DFT results

LiHS [Ama2], Zn substituting for Li, 1 in 16 by r2SCAN+rVV10 (remark: doubtful: it includes the strain energy of another functional's geometry) -> substitution energy 3.63 eV